| Crystal | Space group | Case | Method | Specific surface energy [J/m^2] |
|---|---|---|---|---|
| Ti5In2C3 | #166 | (01-12) surface | r²SCAN | 1.92 |
| La2SnSb | #63 | (111) surface | r²SCAN | 0.63 |